Computed values

- Lu2CuFeO6 in P21/c: r2SCAN+U with independent particles and r2SCAN+U's gap, where absorption reaches 1 per μm E(α = 1 μm⁻¹) 0.30 eV
- Rh2O3(II)-type iron sesquioxide, gap: HSE06, wavelength: 193, thickness: 500: r2SCAN+U with independent particles and HSE06's gap, where absorption reaches 1 per μm (remark: by direct transitions alone, 0.11 eV above the indirect gap) E(α = 1 μm⁻¹) 3.19 eV
- B1 rubidium hydride: r2SCAN with independent particles and HSE06's gap, where absorption reaches 1 per μm E(α = 1 μm⁻¹) 3.91 eV
- Ga4BaTe7 in Pmn21, No. 31: an independent-particle absorption spectrum (r2SCAN+rVV10, shifted to HSE06's gap) E(α = 1 μm⁻¹) 1.91 eV, Δn(ω→0) in the IPA 0.179, variation of the optical absorption onset with polarisation 0.33 eV, zero-frequency IPA refractive index n(0) 2.94, ε_∞ (IPA) 8.65, maximum theoretical power conversion efficiency (PCE) of a solar absorber layer 50 nm thick 11.2 %
- Mo2WO6 in P321, No. 150: r2SCAN+U with independent particles and r2SCAN+U's gap, where absorption reaches 1 per μm (remark: by direct transitions alone, 0.13 eV above the indirect gap) E(α = 1 μm⁻¹) 1.70 eV
- Mo6HfS8 in P1, No. 1: an independent-particle absorption spectrum (r2SCAN, shifted to HSE06's gap) (remark: by direct transitions alone, 0.18 eV above the indirect gap) E(α = 1 μm⁻¹) 1.40 eV
- Sn2CdGeSe4 in R3m, No. 160, gap: HSE06, wavelength: 589, thickness: 500: r2SCAN with independent particles and HSE06's gap, where absorption reaches 1 per μm (remark: by direct transitions alone, 0.20 eV above the indirect gap) E(α = 1 μm⁻¹) 1.23 eV
- Bi3LuO6 in Ia-3, No. 206: r2SCAN with independent particles and HSE06's gap, where absorption reaches 1 per μm (remark: by direct transitions alone, 0.07 eV above the indirect gap) E(α = 1 μm⁻¹) 3.59 eV
- zinc diarsenide (ZnAs2) in P21/c, No. 14: r2SCAN with independent particles and HSE06's gap, where absorption reaches 1 per μm E(α = 1 μm⁻¹) 1.06 eV
- VNbO4 in I41md, No. 109: r2SCAN+U with independent particles and r2SCAN+U's gap, where absorption reaches 1 per μm (remark: by direct transitions alone, 0.07 eV above the indirect gap) E(α = 1 μm⁻¹) 1.18 eV
- CaLiBr3Cl2 in Pnma, No. 62, gap: HSE06, wavelength: 589, thickness: 500: r2SCAN with independent particles and HSE06's gap, where absorption reaches 1 per μm E(α = 1 μm⁻¹) 2.96 eV
- GaLiAs4 in P21/c, No. 14, gap: G0W0, wavelength: 589, thickness: 30: r2SCAN+rVV10 with independent particles and G0W0's gap, where absorption reaches 1 per μm (remark: by direct transitions alone, 0.42 eV above the indirect gap) E(α = 1 μm⁻¹) 2.04 eV
- Ge11S14 in Amm2, No. 38: r2SCAN+D4 with independent particles and HSE06's gap, where absorption reaches 1 per μm (remark: by direct transitions alone, 0.16 eV above the indirect gap) E(α = 1 μm⁻¹) 1.78 eV
- NbTiO4 in I41md, No. 109, gap: HSE06, wavelength: 589, thickness: 500: r2SCAN+U with independent particles and HSE06's gap, where absorption reaches 1 per μm E(α = 1 μm⁻¹) 1.69 eV
- In2Te3Se2 in Cm, No. 8: r2SCAN+rVV10 with independent particles and HSE06's gap, where absorption reaches 1 per μm (remark: by direct transitions alone, 0.16 eV above the indirect gap) E(α = 1 μm⁻¹) 2.04 eV
- VZrO3 in R3c, No. 161: r2SCAN+U with independent particles and r2SCAN+U's gap, where absorption reaches 1 per μm (remark: by direct transitions alone, 0.16 eV above the indirect gap) E(α = 1 μm⁻¹) 2.18 eV
- Mg3Te2Se2 in P21/c, gap: HSE06, wavelength: 589, thickness: 500: r2SCAN with independent particles and HSE06's gap, where absorption reaches 1 per μm (remark: by direct transitions alone, 0.33 eV above the indirect gap) E(α = 1 μm⁻¹) 2.59 eV
- SnTi2O6 in C2/c, No. 15, gap: HSE06, wavelength: 2000, thickness: 500: r2SCAN with independent particles and HSE06's gap, where absorption reaches 1 per μm (remark: by direct transitions alone, 0.13 eV above the indirect gap) E(α = 1 μm⁻¹) 4.37 eV
- KB3S5 in C2, No. 5, gap: HSE06, wavelength: 589, thickness: 500: r2SCAN with independent particles and HSE06's gap, where absorption reaches 1 per μm (remark: by direct transitions alone, 0.09 eV above the indirect gap) E(α = 1 μm⁻¹) 3.41 eV
- MgP8Te in P21/m, No. 11: r2SCAN+rVV10 with independent particles and HSE06's gap, where absorption reaches 1 per μm E(α = 1 μm⁻¹) 0.89 eV
- thallium(I) triiodide (TlI3) in P-3c1, No. 165, gap: HSE06, wavelength: 589, thickness: 500: r2SCAN with independent particles and HSE06's gap, where absorption reaches 1 per μm (remark: by direct transitions alone, 0.09 eV above the indirect gap) E(α = 1 μm⁻¹) 2.06 eV
- zinc-blende GeSi: r2SCAN with independent particles and HSE06's gap, where absorption reaches 1 per μm (remark: by direct transitions alone, 1.87 eV above the indirect gap) E(α = 1 μm⁻¹) 2.93 eV
- Li2Sr4Ca7Si4S14 in P-3m1: r2SCAN+rVV10 with independent particles and HSE06's gap, where absorption reaches 1 per μm E(α = 1 μm⁻¹) 1.45 eV
- W15Te6Se14S10 in P-6: r2SCAN with independent particles and HSE06's gap, where absorption reaches 1 per μm E(α = 1 μm⁻¹) 1.13 eV
- SrSb2Te6Se4 in C2221, No. 20, gap: HSE06, wavelength: 589, thickness: 50: r2SCAN with independent particles and HSE06's gap, where absorption reaches 1 per μm (remark: by direct transitions alone, 0.20 eV above the indirect gap) E(α = 1 μm⁻¹) 1.26 eV
- TiVO3 in R-3, gap: HSE06, wavelength: 589, thickness: 30: r2SCAN+U with independent particles and HSE06's gap, where absorption reaches 1 per μm (remark: by direct transitions alone, 0.26 eV above the indirect gap) E(α = 1 μm⁻¹) 1.91 eV
- InBa3AsP2 in Cmce, No. 64, gap: HSE06, wavelength: 589, thickness: 50: r2SCAN with independent particles and HSE06's gap, where absorption reaches 1 per μm E(α = 1 μm⁻¹) 1.45 eV
- AlGaMg3Te4 in I-4m2, No. 119: r2SCAN+rVV10 with independent particles and HSE06's gap, where absorption reaches 1 per μm (remark: 0.77 eV above the gap) E(α = 1 μm⁻¹) 1.42 eV
- tantalum orthoborate (TaBO4) in I41/a, No. 88, gap: HSE06, wavelength: 400, thickness: 500: r2SCAN with independent particles and HSE06's gap, where absorption reaches 1 per μm (remark: by direct transitions alone, 0.17 eV above the indirect gap) E(α = 1 μm⁻¹) 4.92 eV
- Pr2Cs4Se3S4 in P2, No. 3, gap: HSE06, wavelength: 589, thickness: 500: r2SCAN with independent particles and HSE06's gap, where absorption reaches 1 per μm (remark: by direct transitions alone, 0.21 eV above the indirect gap) E(α = 1 μm⁻¹) 2.07 eV
- delafossite copper(I) ferrite: r2SCAN+U with independent particles and r2SCAN+U's gap, where absorption reaches 1 per μm (remark: by direct transitions alone, 0.15 eV above the indirect gap) E(α = 1 μm⁻¹) 1.08 eV
- Sn13O24 in P42/m, No. 84, gap: G0W0, wavelength: 589, thickness: 500: r2SCAN with independent particles and G0W0's gap, where absorption reaches 1 per μm (remark: by direct transitions alone, 1.76 eV above the indirect gap) E(α = 1 μm⁻¹) 3.22 eV